{"compound": "YAlSi2O4N2", "space_group": "C2/c", "system": "temperature: 300", "method": "DFT (r2SCAN)", "c-axis lattice thermal conductivity at room temperature from the Boltzmann transport equation with r2SCAN [W/mK]": 11.84}
{"compound": "CaMg2Se3", "space_group": "P-3m1", "system": "temperature: 300, grain: 20", "method": "r2SCAN+rVV10", "c-axis lattice thermal conductivity at room temperature from the Boltzmann transport equation with r2SCAN [W/mK]": 6.39}
{"compound": "ordered Hg0.5Cd0.25Zn0.25S", "space_group": "I-42m, #121", "system": "temperature: 300", "method": "r2SCAN+rVV10", "c-axis lattice thermal conductivity at room temperature from the Boltzmann transport equation with r2SCAN [W/mK]": 0.65}
{"compound": "BaZn2As2", "space_group": "P-3m1", "system": "temperature: 300", "method": "DFT (r2SCAN)", "c-axis lattice thermal conductivity at room temperature from the Boltzmann transport equation with r2SCAN [W/mK]": 2.95}
{"compound": "ordered Sr2AgHg0.5Cd1.5V3O12", "space_group": "C2/c, #15", "system": "temperature: 300", "method": "DFT (r2SCAN)", "c-axis lattice thermal conductivity at room temperature from the Boltzmann transport equation with r2SCAN [W/mK]": 0.88}
{"compound": "NbO6Ta2Y", "space_group": "Cmcm, #63", "system": "temperature: 300", "method": "DFT (r2SCAN)", "c-axis lattice thermal conductivity at room temperature from the Boltzmann transport equation with r2SCAN [W/mK]": 9.36}
{"compound": "LaO4Ta", "space_group": "P21/c, #14", "system": "temperature: 300", "method": "DFT (r2SCAN)", "c-axis lattice thermal conductivity at room temperature from the Boltzmann transport equation with r2SCAN [W/mK]": 2.87}
{"compound": "Cu3Au3Nb2Se8", "space_group": "R3m", "system": "temperature: 300", "method": "DFT (r2SCAN)", "c-axis lattice thermal conductivity at room temperature from the Boltzmann transport equation with r2SCAN [W/mK]": 0.64}
{"compound": "Ba3Sr3Au4Al4O10", "space_group": "R3", "system": "temperature: 300", "method": "DFT (r2SCAN)", "c-axis lattice thermal conductivity at room temperature from the Boltzmann transport equation with r2SCAN [W/mK]": 0.92}
{"compound": "Cs4Sb2SnTe2Zn", "space_group": "Pccm, #49", "system": "temperature: 300", "method": "DFT (r2SCAN)", "c-axis lattice thermal conductivity at room temperature from the Boltzmann transport equation with r2SCAN [W/mK]": 0.89}
{"compound": "As7GeSi8", "space_group": "P2/m, #10", "system": "temperature: 300", "method": "DFT (r2SCAN)", "c-axis lattice thermal conductivity at room temperature from the Boltzmann transport equation with r2SCAN [W/mK]": 4.21}
{"compound": "beta-BeO", "system": "temperature: 300, grain: 20", "method": "DFT (r2SCAN)", "c-axis lattice thermal conductivity at room temperature from the Boltzmann transport equation with r2SCAN [W/mK]": 300.47, "measured": "BeO (P63mc): thermal conductivity = 260 W/(m K) (ceramic, 293 K)"}
{"compound": "In4SSe2", "space_group": "Pnnm, #58", "system": "temperature: 300", "method": "r2SCAN+rVV10", "c-axis lattice thermal conductivity at room temperature from the Boltzmann transport equation with r2SCAN [W/mK]": 1.44}
{"compound": "Al3As2CuTe2", "space_group": "P-4m2, #115", "system": "temperature: 300", "method": "DFT (r2SCAN)", "c-axis lattice thermal conductivity at room temperature from the Boltzmann transport equation with r2SCAN [W/mK]": 8.24}
{"compound": "AsCdSe3Tl", "space_group": "Pmn21, #31", "system": "temperature: 300", "method": "r2SCAN+rVV10", "c-axis lattice thermal conductivity at room temperature from the Boltzmann transport equation with r2SCAN [W/mK]": 0.43}
{"compound": "Be2H6Mg", "space_group": "P-31m, #162", "system": "temperature: 300", "method": "DFT (r2SCAN)", "c-axis lattice thermal conductivity at room temperature from the Boltzmann transport equation with r2SCAN [W/mK]": 18.99, "r2SCAN isotope effect P = (κ_pure − κ_nat)/κ_nat on the lattice thermal conductivity at room temperature [%]": 4.5}
{"compound": "Be4GeTe5", "space_group": "P3m1, #156", "system": "temperature: 300", "method": "r2SCAN+rVV10", "c-axis lattice thermal conductivity at room temperature from the Boltzmann transport equation with r2SCAN [W/mK]": 2.51}
{"compound": "AlAsBeTe", "space_group": "P3m1, #156", "system": "temperature: 300", "method": "DFT (r2SCAN)", "c-axis lattice thermal conductivity at room temperature from the Boltzmann transport equation with r2SCAN [W/mK]": 37.68}
{"compound": "NaO8Rb2TlZn6", "space_group": "P21, #4", "system": "temperature: 300", "method": "DFT (r2SCAN)", "c-axis lattice thermal conductivity at room temperature from the Boltzmann transport equation with r2SCAN [W/mK]": 1.52}
{"compound": "Br2Mg", "space_group": "P-3m1, #164", "system": "temperature: 300", "method": "r2SCAN+rVV10", "c-axis lattice thermal conductivity at room temperature from the Boltzmann transport equation with r2SCAN [W/mK]": 0.95}
{"compound": "ordered Sn0.5Ge0.5Te", "space_group": "R3m, #160", "system": "temperature: 300", "method": "r2SCAN+rVV10", "c-axis lattice thermal conductivity at room temperature from the Boltzmann transport equation with r2SCAN [W/mK]": 1.39}
{"compound": "BeS2Zn", "space_group": "R3m, #160", "system": "temperature: 300", "method": "DFT (r2SCAN)", "c-axis lattice thermal conductivity at room temperature from the Boltzmann transport equation with r2SCAN [W/mK]": 22.69}
{"compound": "Ac2Ge2O7", "space_group": "P212121, #19", "system": "temperature: 300", "method": "DFT (r2SCAN)", "c-axis lattice thermal conductivity at room temperature from the Boltzmann transport equation with r2SCAN [W/mK]": 1.26}
{"compound": "As3B4P", "space_group": "P-43m, #215", "system": "temperature: 300", "method": "DFT (r2SCAN)", "c-axis lattice thermal conductivity at room temperature from the Boltzmann transport equation with r2SCAN [W/mK]": 393.73}